- Li$_{2}$AlRhO$_{4}$ (P2/m): PBEsol lowest optical phonon frequency at Γ (imaginary shown as negative) 169.9 1/cm, mean electronic dielectric constant ε$_{∞}$ 4.777, zero-frequency electronic refractive index (directional average) 2.186
- LaAuAgGe$_{2}$ (I-4m2): MACE-MPA-0 (machine-learned potential) lowest optical phonon frequency at Γ (imaginary shown as negative) 31.40 1/cm
- Ga$_{4}$Al$_{2}$BP$_{7}$ (R3m): PET-OMAD-S (machine-learned potential) lowest optical phonon frequency at Γ (imaginary shown as negative) 45.34 1/cm, orientation-averaged phonon thermal conductivity at room temperature 17.07 W/mK, basal-plane (⊥ c) lattice thermal conductivity at room temperature 17.88 W/mK, lattice thermal conductivity in the c direction at room temperature 15.47 W/mK, mean κ$_{lat}$ of the monoisotopic crystal at room temperature 17.38 W/mK
- Ru2CuAl3 (Cmmm), at 2.5 GPa: r²SCAN lowest optical phonon frequency at Γ (imaginary shown as negative) 143.3 1/cm